crystal  space group  method  remark  result
HfNi2As2  P-3m1, trigonal  r2SCAN+rVV10  -  calculated bandgap energy 0.00 eV
Y2NS  R3m, rhombohedral  AM05  -  cell volume per atom 17.4 Å^3/atom
Sc3Co2PdAg3Zn3  Imm2, orthorhombic  PET-OMat-S (machine-learned potential)  -  cell volume per atom 16.2 Å^3/atom
TiWSi  P4/nmm, tetragonal  r²SCAN  without LO-TO splitting  highest Γ-point phonon frequency 397 cm-1